## C14H6Cl2CuN2O8 in P-1, No. 2
r2SCAN+rVV10 results
bulk modulus: 15 GPa

## CeRuSi in P4/nmm, No. 129
r2SCAN results
bulk modulus: 80 GPa

## La4GePSe2 in P2/m, No. 10
r2SCAN+rVV10 results
bulk modulus: 71 GPa

## RhPdSn4 in P4/mmm, No. 123
r2SCAN results
bulk modulus: 100 GPa